r²SCAN run on Hf2Ge (space group I4/mcm), La substituting for Hf, 1 in 16 finished: cell parameter a = 6.654 Å, cell length c = 5.344 Å, mean dopant–neighbour distance over the 15 closest atoms = 3.283 Å, relative change in mean atomic volume = 2.706 %
r²SCAN run on LaYPd2 (space group P4/mmm, No. 123) finished: cell parameter a = 3.550 Å, cell length c = 7.284 Å